First-principles data

| Formula | Space group | Case | Functional | Result |
|---|---|---|---|---|
| trigonal NiCoMnMo4B7N7SeS7Cl6 | P3, No. 143 | - | r2SCAN+rVV10 | crystal density 3.69 g cm⁻³; ΔE vs. competing phases 30 meV per atom; cohesive energy 5.40 eV/atom |
| W2N3 | P63/mcm | - | r2SCAN | crystal density 12.63 g cm⁻³; cohesive energy 6.63 eV/atom; DOS(EF) 0.03 per eV per atom |
| monoclinic Mo2Se5 | C2/m, No. 12 | - | r2SCAN+rVV10 | crystal density 6.37 g cm⁻³; ΔE vs. competing phases 20 meV per atom; cohesive energy 4.27 eV/atom |
| tetragonal ZrTiCr2Ge2 | P4/nmm, No. 129 | - | r2SCAN | crystal density 6.58 g cm⁻³; ΔE vs. competing phases 40 meV per atom; cohesive energy 4.69 eV/atom; DOS(EF) 0.47 per eV per atom |
| monoclinic SnTa2O7 | P21/c, No. 14 | no spin | r2SCAN+rVV10 | crystal density 8.29 g cm⁻³; cohesive energy 6.78 eV/atom |
| tetragonal LaCrCo8Si4 | I4/mcm, No. 140 | - | r2SCAN | crystal density 7.35 g cm⁻³; ΔE vs. competing phases 63 meV per atom; cohesive energy 4.90 eV/atom; DOS(EF) 0.36 per eV per atom |
| trigonal Ni4AlPSe4 | P-3m1, No. 164 | - | r2SCAN+rVV10 | crystal density 5.88 g cm⁻³; ΔE vs. competing phases 36 meV per atom; cohesive energy 4.31 eV/atom |
| fergusonite LuNbO4 | C2/c, No. 15 | - | r2SCAN | crystal density 7.75 g cm⁻³; ΔE vs. competing phases -105 meV per atom; cohesive energy 7.11 eV/atom |
| ZrTa2O7 | P21/c | - | r2SCAN+rVV10 | crystal density 7.94 g cm⁻³; ΔE vs. competing phases 15 meV per atom; cohesive energy 7.58 eV/atom |
| AlBSF4 | P21/c | - | r2SCAN+rVV10 | crystal density 2.55 g cm⁻³; ΔE vs. competing phases 60 meV per atom; cohesive energy 5.25 eV/atom |
| Mn2Co3Ge | R-3m | - | r2SCAN | crystal density 7.73 g cm⁻³; ΔE vs. competing phases 91 meV per atom; cohesive energy 4.24 eV/atom; DOS(EF) 0.63 per eV per atom |
| rhombohedral Ge2SiP4 | R-3, No. 148 | - | r2SCAN+rVV10 | crystal density 3.85 g cm⁻³; ΔE vs. competing phases 31 meV per atom; cohesive energy 3.93 eV/atom |
| monoclinic Sr2AlGeRu2O10 | Pc, No. 7 | - | r2SCAN+U | crystal density 5.18 g cm⁻³; ΔE vs. competing phases 33 meV per atom |
| monoclinic Cd4BeO5 | P21/c, No. 14 | - | r2SCAN | crystal density 7.53 g cm⁻³; ΔE vs. competing phases 26 meV per atom; cohesive energy 3.80 eV/atom; DOS(EF) 0.01 per eV per atom |
| trigonal PdCrSe3 | P-3, No. 147 | - | r2SCAN+rVV10 | crystal density 6.53 g cm⁻³; ΔE vs. competing phases 42 meV per atom; cohesive energy 3.81 eV/atom; DOS(EF) 0.37 per eV per atom |
| Lu2ZnO4 | P-3m1 | - | r2SCAN | crystal density 8.41 g cm⁻³; ΔE vs. competing phases 128 meV per atom; cohesive energy 6.17 eV/atom |